Task: estimate the PBEsol result for Ca12BiP2Sb3O3 (Fmm2).
Answer: volumetric mass density 3.865 g/cm^3, mean distance to the closest neighbouring atom 2.595 Å, a-axis length 6.468 Å, unit cell dimension b 19.36 Å, c-axis lattice parameter 15.99 Å and avg. distance from Bi to its 9 NNs 3.256 Å

Q: What does PBE+D3(BJ) give for TiBr4 (P2/c)?
A: The volumetric mass density is 4.165 g/cm^3, the mean distance to the closest neighbouring atom is 2.420 Å, the a-axis length is 6.468 Å, the unit cell dimension b is 7.595 Å, the c-axis lattice parameter is 6.270 Å and the lattice parameter β (conventional cell) is 107.9 degrees.
Experimentally, TiBr4 (Pa-3) has a density of 3.42 g/cm³.

Task: estimate the LDA result for Hf4C3N (Pm-3m).
Answer: volumetric mass density 13.46 g/cm^3, mean distance to the closest neighbouring atom 2.275 Å, a-axis length 4.551 Å, avg. distance from C to its 6 NNs 2.275 Å and avg. distance from N to its 6 NNs 2.275 Å

Q: What does r2SCAN give for ordered Mg0.75Zn0.25F2 (Immm)?
A: The volumetric mass density is 3.644 g/cm^3, the mean distance to the closest neighbouring atom is 1.988 Å, the a-axis length is 6.134 Å, the unit cell dimension b is 6.561 Å, the c-axis lattice parameter is 6.574 Å and the avg. distance from Mg to its 6 NNs is 1.992 Å.